formula  space group  theory  result  experiment
GaTlCs6Sb4  P21/m  r2SCAN  volume 51 Å³ per atom  -
In2PtLi  Fm-3m  r²SCAN+rVV10  bulk modulus 106 GPa  -
CsTe2O6  R-3m  DD-r²SCANH with spin-orbit coupling  excess of the least direct gap over the band gap by DD-r2SCANH 0.00 eV  -
orthorhombic chromium monoboride  -  r2SCAN  energy of formation -0.4 eV per atom  formation enthalpy = -75.3 kJ/mol (298.15 K)